Computed values

reduced-density amorphous InGaZnO4 (ρ = 4.75 g cm⁻³), O atom (bonded to 2 Ga and 1 Zn at 1.83 to 2.03 Å), pristine, quenched model 2; r²SCAN with semicore states (remark: such values missed their lab check; a learned potential made the glass); ¹⁷O QCC (C_Q): 5.41 MHz
C40 NbSi2, relaxed using the r2SCAN functional; r2SCAN; (ρ₀λ)_a, constant mean free path: 20.2 ×10⁻¹⁶ Ω m²; (ρ₀λ)_c, constant mean free path: 20.1 ×10⁻¹⁶ Ω m²; ρλ product (constant mean free path, from the direction-averaged conductivity): 20.2 ×10⁻¹⁶ Ω m²
4H-SiC, germanium on the silicon site next to oxygen on the carbon site, 4H polytype, charge 0, on the Si site with 4 C at 1.89 to 1.90 Å and the C site with 4 Si at 1.89 Å, atom: Si with 1 O at 1.68 Å and 3 C at 1.84 to 1.91 Å, 1.7 Å from the defect; r2SCAN; ground-state q_Bader(Si): 2.87 e; Δq_Bader(Si) relative to the pristine bulk: 0.11 e
reaction SiOH* → OH* + Si* on Si-terminated tetragonal MoSi2(112); optB88-vdW//rev-vdW-DF2 (remark: not checked against measurements; the surface itself rearranges); energy of reaction with all species adsorbed separately: -0.58 eV
gaseous Zn(SH)2⁻, doublet, anion of: bis(sulfanyl)zinc; ωB97X-D3(BJ); central atom–ligand distance d(Zn–S): 2.313 Å; ∠S–Zn–S: 115 °
wurtzite AlN co-doped with Zn (8.33% of cation sites) and Si (8.33% of cation sites), (0001) film, in-plane biaxial strain -2%, a single quasi-random Al40Zn4Si4N48 configuration; r²SCAN+rVV10 (remark: not checked against measurements); longitudinal sound velocity v33^D: 11.12 km s⁻¹
alpha-Al2O3 (space group #167), carbon on the aluminum site next to fluorine on the oxygen site, lowest-energy structure taken separately for each charge; DD-r²SCAN (remark: the supercell may bias an open shell's anisotropy; not checked against measurements); lowest principal value of the elastic dipole tensor for q = +1, EF = E_VBM (positive = expansive): -9.4 eV; intermediate principal double-force moment of the defect (elastic dipole, positive = expansive), charge +1, Fermi level at the top of the valence band: -8.0 eV; largest principal elastic dipole component, q = +1, Fermi level referenced to and set at the VBM (positive sign for lattice dilation): 14.7 eV
hexagonal Ru (space group #194), freestanding [2-1-10]-oriented nanowire, 1.21 nm in diameter,, 23 atoms/cell, 300 K, I ∥ wire axis; r2SCAN (remark: not checked against measurements; magnetic here, unlike the bulk, perhaps spuriously; functionals differ widely on its moments; its moments gain little, and may vanish with more k-points); ballistic conductance for a Fermi level shift of -0.2 eV: 19.3 G₀; ballistic conductance for a Fermi level shift of -0.1 eV: 20.5 G₀; ballistic conductance for a Fermi level shift of +0.1 eV: 22.1 G₀; ballistic conductance for a Fermi level shift of +0.2 eV: 21.9 G₀